Calculated properties

Q: What does r²SCAN give for interstitial F at the perfect screw dislocation in cubic Si (silicon) (space group Fd$\bar{3}$m) (Burgers vector 1/2⟨110⟩, line along ⟨110⟩, core structure: glide set, reconstructed with a double period, one defect per 15.4 Å of line)?
A: The shortest interatomic distance to F at the core in charge state +1 is 1.86 Å, the Löwdin charge on F at the dislocation core in charge state +1 is -0.42 e, the distance r from the core center, most stable site, charge state +1 is 0.4 Å and the excess Voronoi volume, in the undecorated dislocation core, of the lowest-energy site for defect charge +1 is 2.9 %.